DFT results

crystal & space group & system & theory & remark & result & expt. \\
\hline
InAlCl4 & P21/c & gap: HSE06 & the Bethe-Salpeter equation (on r²SCAN's bands, from HSE06's gap) & - & photon energy of the first bright exciton (counted from HSE06's gap) 4.17 eV & - \\
GdAl23GeSi5O48 & P1 & (001) surface & DFT (r2SCAN) & - & surface energy 1.07 J/m² & - \\
FeCo$_5$Ga$_4$ & #123 & - & DFT (r2SCAN) & - & bulk modulus 186 GPa & - \\
In$_2$SbSe$_2$ & #166 & (0001) face & r²SCAN+rVV10 & - & ionization energy 5.06 eV & - \\
Fe$_5$RhB$_2$O$_{12}$ & #11 & - & r²SCAN+U & - & density 5.12 g/cm³; energy above competing phases 25 meV/atom & - \\
Lu$_2$Sc$_3$O$_7$ & #12 & - & DFT (PBEsol) & - & formation energy -3.52 eV per atom & - \\
6H-perovskite Ba$_3$ZnRu$_2$O$_9$ & - & - & DFT (r2SCAN) & - & volume 13.7 Å³ per atom & - \\
K$_2$CdSnO$_4$ & #82 & (301) face & DFT (r2SCAN) & perhaps lowered by a distortion & surface energy 0.71 J/m² & - \\
Pb$_2$Ta$_2$O$_7$ & #36 & - & hybrid DFT (HSE06) & - & calculated least direct gap 4.12 eV & - \\
FeN₅NiTh₃ & C2/m, #12 & (11-2) facet & r²SCAN+rVV10 & - & work function 3.13 eV & - \\
LiNbSeS & #160 & - & r²SCAN+rVV10 & - & bulk modulus 79 GPa & - \\
YTiSi & P4/nmm & (001) surface & DFT (r2SCAN) & - & surface energy 0.83 J/m² & - \\
KBa$_3$Sn$_2$TaO$_{10}$ & #123 & - & DFT (r2SCAN) & - & formation energy -2.67 eV per atom & - \\
Ca$_{26}$ThC$_{27}$Se$_9$ & #156 & - & hybrid DFT (HSE06) & - & calculated band gap 0.00 eV & - \\
Cd2RuCl6 & R-3 & - & hybrid DFT (HSE06) & - & calculated least direct gap 3.33 eV & - \\
Na$_3$Sb$_3$O$_6$(AsO$_4$)$_2$ & #14 & - & DFT (r2SCAN) & - & shear modulus 58 GPa; Young's modulus 144 GPa & - \\
Na$_2$Zn$_5$S$_6$ & #115 & - & hybrid DFT (HSE06) & - & calculated band gap 3.16 eV & - \\
Mn8CoNiPt6 & Cmcm & - & DFT (r2SCAN) & - & density 12.75 g/cm³; energy above competing phases 52 meV/atom; cohesive energy 4.91 eV/atom; states at Fermi level 0.27 per eV per atom & - \\
Cs$_2$Hf$_2$CP$_2$ & #139 & - & r²SCAN+rVV10 & - & density 6.46 g/cm³; energy above competing phases 162 meV/atom; cohesive energy 5.03 eV/atom; states at Fermi level 0.04 per eV per atom & - \\
Zn2Ta2NF11 & Cmmm & - & G0W0@r²SCAN & - & calculated excess of the least direct gap over the band gap by G0W0, before the exciton 0.00 eV & - \\
TlBiO2 & C2/c & - & DFT (r2SCAN) & - & density 8.43 g/cm³; energy above competing phases 20 meV/atom; cohesive energy 3.56 eV/atom & - \\
Li2HgSiO4 & Pc & - & DD-RSH-CAM with spin-orbit coupling & - & calculated band gap 4.79 eV & - \\
monoclinic La$_2$Ti$_2$O$_7$ & - & - & DFT (r2SCAN) & - & density 5.76 g/cm³; energy above competing phases -27 meV/atom; cohesive energy 7.01 eV/atom & density = 5.6 g/cm³ \\
BaMg(CO3)2 & R-3m & - & DFT (r2SCAN) & - & shear modulus 37 GPa; Young's modulus 96 GPa & - \\